| Formula | Symmetry | Case | experiment | Theory | Remark | Formation energy from the elements [eV per atom] |
|---|---|---|---|---|---|---|
| Ni2CuSn | Fm-3m | - | - | r2SCAN meta-GGA | - | -0.1 |
| cubic perovskite CaTiO₃ | - | starting from the Pm-3m structure | CaTiO3 (Pnma): formation enthalpy = -1660.6 kJ/mol (298 K) | SevenNet-l3i5 (machine-learned potential) | - | -3.1 |
| ZrSiS | P4/nmm, No. 129 | - | - | r²SCAN+rVV10 | doubtful: it includes the strain energy of another functional's geometry | -1.4 |
| Sr₂HfTiO₆ | P4/mmm, No. 123 | - | - | DFT (PBE) | - | -3.3 |
| ZnSiN₂ | R3m, No. 160 | - | - | PBE+D2 | - | -0.6 |
| ZnZrH₆ | R3̄m, No. 166 | - | - | DFT (PBE) | doubtful: it includes the strain energy of another functional's geometry | 0.0 |
| CuZnO₂ | Pmc2₁, No. 26 | - | - | rSCAN | doubtful: it includes the strain energy of another functional's geometry | -1.1 |
| CuGaSe₂ | I4₁/amd, No. 141 | - | CuGaSe2 (I-42d): formation enthalpy = -316.6 kJ/mol | DFT (PBEsol) | doubtful: it includes the strain energy of another functional's geometry | -0.3 |
| Ge₂SSe₃ | P3̄m1, No. 164 | - | - | MACE-MPA-0 (machine-learned potential) | doubtful: it includes the strain energy of another functional's geometry | -0.1 |
| TaW2Ge3Si3 | I4mm | - | - | optB88-vdW | - | 0.0 |
| HfTiSiGe | Pmma, No. 51 | - | - | DFT (PBE) | - | -0.4 |
| PtMoSe2Te2 | P3m1 | - | - | SevenNet-l3i5 (machine-learned potential) | doubtful: it includes the strain energy of another functional's geometry | -0.3 |
| InGaSe3 | P63/mmc | - | - | MACE-MPA-0 (machine-learned potential) | - | -0.4 |
| Zr2OsCo3 | R-3m | - | - | DFT (PBE) | - | -0.4 |
| KLaSn2O6 | Fm-3m | - | - | MACE-MPA-0+D3(BJ) (machine-learned potential) | - | -2.3 |
| Cu₅ZnO₆ | P3̄m1, No. 164 | - | - | SevenNet-0 (machine-learned potential) | - | -0.6 |
| InAlO3 | R3m | - | - | r2SCAN meta-GGA | doubtful: it includes the strain energy of another functional's geometry | -2.6 |
| AgBiO₂ | P2₁/m, No. 11 | - | - | r2SCAN meta-GGA | doubtful: it includes the strain energy of another functional's geometry | -0.9 |
| Y2InGa5 | I4/mmm | - | - | DFT (PBE) | - | -0.5 |
| Pb2SnTiO6 | Pmm2 | - | - | RPBE | doubtful: it includes the strain energy of another functional's geometry | -1.6 |
| InAg₇Se₄ | C2/m, No. 12 | - | - | DFT (PBEsol) | - | 0.0 |
| Ca2HfSnO6 | I4/m | - | - | DFT (PBE) | - | -2.8 |
| GeP₂Se₄ | I4̄m2, No. 119 | - | - | DFT (PBE) | - | 0.1 |
| LaAlO3 | P21/m | - | LaAlO3 (perovskite, R-3c): formation enthalpy = -1801.6 kJ/mol (298 K) | DFT (PBEsol) | - | -3.3 |
| Gd₃Cu₄Ga₄ | Cm, No. 8 | - | - | PBE+U | - | -0.4 |
| SnS₂ | P6₃/mmc, No. 194 | - | SnS2 (berndtite, P-3m1): formation enthalpy = -153.6 kJ/mol (298 K) | MACE-MPA-0 (machine-learned potential) | doubtful: it includes the strain energy of another functional's geometry | -0.1 |
| Cd4ZnO5 | I4/m | - | - | DFT (PBEsol) | doubtful: it includes the strain energy of another functional's geometry | -1.1 |
| Mn₂P | P6̄2m, No. 189 | - | - | DFT (PBE) | - | -0.5 |
| W₂Ti₂Si₃Ge | Pmm2, No. 25 | - | - | PET-OMAD-S (machine-learned potential) | - | -0.3 |
| WMoO₆ | P4cc, No. 103 | - | - | PW91 | doubtful: it includes the strain energy of another functional's geometry | -2.1 |
| Pd₅SiSn | R3m, No. 160 | - | - | DFT (PBE) | - | -0.4 |
| GdSiNO2 | P63/mcm | - | - | PBE+U | - | -1.8 |